Simulation summary

## breaking of the Si-N bond by OH⁻(aq) in SiN_x modeled as the cluster SiF3-N(SiH3)2, no added explicit water, 1 mol L⁻¹ etchant, associative reaction path
LC-ωPBE-D3(BJ)/SMD//B3LYP-D4 results
remark: this method missed its lab check; no saddle was found, so a constrained structure stands in for it; with so few waters the separated reactants lie too high, so the etchant seems too reactive
Gibbs energy of the first transition state relative to the separated reactants (Si-O forms, 25 °C): 28.4 kJ/mol

## H3PO4-assisted aqueous reaction Si(OSiH3)(NH2)2-NHSiH3 + H2O (Si–N cleavage, Si oxynitride cluster model), 1 M etchant, 3 more waters treated explicitly, associative channel
ωB97M-V/SMD//B3LYP-D4 results
remark: this method missed its lab check; no saddle was found, so a constrained structure stands in for it
Gibbs energy of the first transition state relative to the separated reactants (Si-O forms, 25 °C): 12.6 kJ/mol

## the aqueous cleavage of the Si-O bond of Si(CH3)2-O in the ring Si(CH3)2O(SiH2O) (a cluster model of a low-k organosilicate) by water (helped by H3PO4), 3 further explicit waters, etchant at 1 mol/L, associative path
r²SCAN-D4/SMD//B3LYP-D4 results
remark: this method missed its lab check; in ωB97M-V/SMD it lies below a neighboring minimum, so is no barrier from that side
Gibbs energy of the first transition state relative to the separated reactants (Si-O forms, 25 °C): 32.8 kJ/mol

## the aqueous oxidation of the Si-Si bond of Si(SiH3)F2-SiH3 (a cluster model of silicon) by HO2⁻, 2 further explicit waters, etchant at 1 mol/L, multistep oxidation
ωB97M-V/SMD//B3LYP-D4 results
remark: this method missed its lab check; in ωB97M-V/SMD it lies below a neighboring minimum, so is no barrier from that side
Gibbs energy of the first transition state relative to the separated reactants (Si-O forms, 25 °C): 20.8 kJ/mol